Computed values

HSE gives FeH₅NaTh (Imm2) a calculated electronic band gap of 0.82 eV.

PBE with spin-orbit coupling in second variation predicts that CoFe₃Ta₂ (P6₃/mmc) has a magneto-crystalline anisotropy coefficient K within GGA-PBE of 2.17 MJ/m³, a magnetocrystalline anisotropy energy per magnetic atom (PBE) of 0.271 meV and a μ_orb(PBE) of the highest-moment atom of 0.102 μB.

HSE predicts that KMnO₂ (P2₁/m) has an average volume per atom of 14.2 Å^3/atom.

r²SCAN gives GaI₃O₉ (P6₃) an E_form of -0.62 eV per atom.

r²SCAN predicts that H₇Mg₂Tc (C2/c) has a volumetric mass density of 3.09 g/cm3, a decomposition energy (negative if stable) of -22 meV/atom and an atomisation energy per atom of 2.88 eV per atom.

r²SCAN+U gives MnNbO₆Ta (P4₂nm) an average volume per atom of 11.8 Å^3/atom.

r²SCAN+U gives K3CrO4 (I-42m) a volumetric mass density of 2.66 g/cm3.

GGA-PBE gives L12 Ir₃Sc (Pm-3m) an incompressibility of 246 GPa.